optB88-vdW gives NiO4V in Imma (remark: doubtful: the moment doesn't fit the electron count, so bands are partly filled on this k-mesh) a largest local spin magnetic moment μ_spin of 0.714 μ_B.